DFT results

- tetragonal AgCuAl2Se4 [I-42m]: r2SCAN+D3(BJ)-ATM mean atomic volume 23 Å³/atom